{"compound": "GdPd2Au", "space_group": "P4/mmm", "method": "r²SCAN", "energy change ΔE on giving off solid Gd [eV atom⁻¹]": 2.83}